- Na3CaYTe4 (space group P-43m): PET-OMat-S (machine-learned potential) heat of formation -1.0 eV atom⁻¹
- Pb2HfZrO6 (space group P4/mmm, tetragonal): MACE-MPA-0 (machine-learned potential) (remark: without LO-TO splitting) highest phonon wavenumber at q = 0 (without LO–TO splitting) 740 cm⁻¹